First-principles data

We ran PBEsol on Ru2Mo5MnC4N4 (space group Cm, monoclinic) (middle impurity pair) and found that its DOS near EF (about ±0.4 eV) is 0.564 states/eV per atom.
When a (100)-oriented Zn4CdSe4Te surface (space group I-4m2, tetragonal) (4.1 Å thick film) is calculated with PBEsol, the EA is 3.53 eV.
We ran HSE06 on Ga3PtMg (space group I4mm, tetragonal) (remark: doubtful: it includes the strain energy of another functional's geometry) and found that its formation enthalpy is -0.48 eV/atom.
When Sn2Ge2RuP4 (space group P1) is calculated with HSE06, the crystal density is 5.649 g/cm3, the mean nearest-neighbour distance is 2.408 Å, the cell parameter a is 5.195 Å, the length of lattice vector b is 5.998 Å, the c is 6.493 Å and the average distance from Ge to its 4 nearest neighbors is 2.435 Å.
We ran SCAN+rVV10 on Pt2SnTiS8 (space group P2/m, monoclinic) and found that its calculated gap between the highest occupied and lowest unoccupied levels is 0.000 eV.
When InPd2Ni2Gd (space group Imm2, orthorhombic) is calculated with r²SCAN, the formation enthalpy is -0.51 eV/atom.
We ran r2SCAN+D3(BJ) on a neutral Pt vacancy (site 2 of 5) in Pt5S4Se5Te (space group P3m1) (45-atom cell, from the pure elements) and found that its E_form is 3.73 eV.
We ran MS0 on a (100)-oriented Tl2BeSiTe4 surface (space group I-42m, tetragonal) (4.2 Å thick film) and found that its valence band maximum below the vacuum level is 5.34 eV.
We ran r2SCAN+SOC on the (110) surface of Ba2As (space group Fm-3m) (10.9 Å film) and found that its work function is 2.38 eV.
We ran PBEsol on Sc4SbTe2S2 (space group C2/m, monoclinic) and found that its atomic volume is 23.3 Å³/atom.
When WS2O (space group P4/mmm, tetragonal) is calculated with PET-OMAD-S (machine-learned potential), the Hill-averaged shear modulus GH is 62.42 GPa, the Young's modulus (Voigt–Reuss–Hill average) is 162.4 GPa, the polycrystalline Poisson's ratio ν (Hill average) is 0.300, the speed of sound (longitudinal, polycrystalline) is 6.417 km s⁻¹, the transverse wave speed cT in a polycrystalline solid is 3.427 km s⁻¹ and the elastic-constant Debye temperature TD is 415.6 K.
We ran mBEEF on a calcium substitutional on platinum in diplatinum silicide (space group I4/mmm, tetragonal) (1 out of 16) and found that its DOS near EF (about ±0.4 eV) is 0.403 states/eV per atom.
We ran r²SCAN on a (100)-oriented Ga2Ag2Ca surface (space group P4/nmm, tetragonal) (6.4 Å thick film) (remark: doubtful) and found that its DOS near EF (about ±0.2 eV) is 0.405 states/eV per atom.
When a bromine substitutional on chlorine (site 2 of 2) in HgTi2Cl4 (space group C2/m, monoclinic) (x_Br = 12.5%) is calculated with r2SCAN+D3(BJ) (remark: doubtful: the cells may differ in a second way, such as a distortion that only some of them made, so their differences needn't come from the stated change), the length of lattice vector b is 3.236 Å.
We ran r²SCAN on neutral scandium on the germanium site in Fe4Sc3Ge2Si2 (space group Immm, orthorhombic) (33-atom cell, chemical potentials of the pure elements) (remark: not the ground state) and found that its E_form is 2.53 eV.
When a (010)-oriented Sn2Au3Sb surface (space group C2/c, monoclinic) (8.5 Å thick film) is calculated with r2SCAN+D3(BJ)-ATM, the DOS near EF (about ±0.2 eV) is 0.443 states/eV per atom.
We ran r²SCAN on a (11-20)-oriented BiCa2S surface (space group R-3m, rhombohedral) (8.0 Å thick film) (remark: doubtful) and found that its DOS near EF (about ±0.2 eV) is 0.285 states/eV per atom.
We ran HSE06 on a (11-20)-oriented zinc telluride surface (space group P6422, hexagonal) (5.0 Å thick film) and found that its EA is 3.47 eV. In experiments on ZnTe (F-43m), the electron affinity is 3.5 eV (approximate value).
When SnPd4Ag (space group R3, rhombohedral) is calculated with AM05 (remark: doubtful: it includes the strain energy of another functional's geometry), the energy relative to the composition-weighted average of Pd5Sn and Ag5Sn in their R32 forms is -0.159 meV/atom.
When a (001)-oriented MoTi2Ge6 surface (space group C222, orthorhombic) (6.7 Å thick film) is calculated with LDA, the DOS near EF (about ±0.2 eV) is 0.955 states/eV per atom.
We ran PET-OMat-S+D3(BJ) (machine-learned potential) on CoSc4Sb (space group C2/c, monoclinic) and found that its Hill-averaged shear modulus GH is 27.53 GPa, its Young's modulus (Voigt–Reuss–Hill average) is 72.83 GPa, its polycrystalline Poisson's ratio ν (Hill average) is 0.323, its speed of sound (longitudinal, polycrystalline) is 4.677 km s⁻¹, its transverse wave speed cT in a polycrystalline solid is 2.392 km s⁻¹ and its elastic-constant Debye temperature TD is 290.4 K.
We ran PBEsol on a (11-20)-oriented NiCo3Rh2 surface (space group P3m1, trigonal) (5.1 Å thick film) and found that its calculated VBM–CBM gap is 0.00 eV.
When CdRb2SbH (space group P21/m, monoclinic) is calculated with PBEsol, the effective mass of electrons is 0.31 m_e.
We ran PBEsol on neutral germanium on the tellurium site (site 1 of 2) in GaY8Ge3Te4 (space group R-3m, rhombohedral) (32-atom cell, chemical potentials of the pure elements) and found that its E_form is 1.84 eV.